Simulation summary

According to r²SCAN, Ir replacing Zr in cubic V₂ZrO₇ (Pa3̄) (1 in 4) has a net spin magnetic moment per cell of 1 Bohr magnetons and a largest atomic spin magnetic moment of 0.485 Bohr magnetons. At the r²SCAN level, a neutral In vacancy (site 2 of 2) in In3AlN4 (Amm2) (32-atom cell) shows a net spin magnetic moment per cell of 3 Bohr magnetons and a largest atomic spin magnetic moment of 0.652 Bohr magnetons.